Computed values

Calculations on Sr4ZnIn3 [P4/mmm] with r2SCAN meta-GGA yield a N(E) within ~0.2 eV of EF of 0.628 states/eV per atom.
Calculations on the (11-20) surface of NiSiP2 [P3m1] (6.9 Å film) with HSE06 hybrid DFT yield a N(E) within ~0.2 eV of EF of 0.361 states/eV per atom.
With r2SCAN+rVV10, we obtain for an InNi2CoSb(11-20) slab [P-6m2, No. 187] (4.1 Å slab) a N(E) within ~0.2 eV of EF of 1.008 states/eV per atom.
With r2SCAN meta-GGA, we obtain for an Au3LaGe(010) slab [Cm, No. 8] (13.0 Å slab) a N(E) within ~0.2 eV of EF of 0.438 states/eV per atom.
Calculations on a (001) film of Sc3Ir2Ga4 (about 14 Å thick (on the ordered crystal's own axes), with Pb for the outermost Ga) with r2SCAN meta-GGA yield a N(E) within ~0.2 eV of EF of 0.367 states/eV per atom.
With r2SCAN meta-GGA, we obtain for IrLaMgGe2 [I-4m2, No. 119] a N(E) within ~0.2 eV of EF of 0.429 states/eV per atom.
With DFT (PBEsol), we obtain for a Nb2LaO6(110) slab [C2/m, No. 12] (3.7 Å slab) a N(E) within ~0.2 eV of EF of 0.445 states/eV per atom.
Calculations on MgLaPdAg [R3m] with r2SCAN meta-GGA yield a N(E) within ~0.2 eV of EF of 0.527 states/eV per atom and an average electron speed at the Fermi level of 5.409 10⁵ m/s.
Calculations on a Cu4Au(110) slab [I4/m, No. 87] (16.5 Å slab) with HSE06 hybrid DFT yield a N(E) within ~0.2 eV of EF of 0.231 states/eV per atom.
With HSEsol+SOC, we obtain for a MoW2Nb(110) slab [Fm-3m, No. 225] (6.7 Å slab) a N(E) within ~0.2 eV of EF of 0.810 states/eV per atom.
With r2SCAN meta-GGA, we obtain for Ag2Au3 [I4/mmm, No. 139] (remark: doubtful) a N(E) within ~0.2 eV of EF of 0.281 states/eV per atom.
Calculations on a film with its surfaces parallel to the (110) planes of AgNbZr2 (~7 Å thick, outermost Ag replaced by Au) with rMS-RPBEl yield a N(E) within ~0.2 eV of EF of 1.368 states/eV per atom.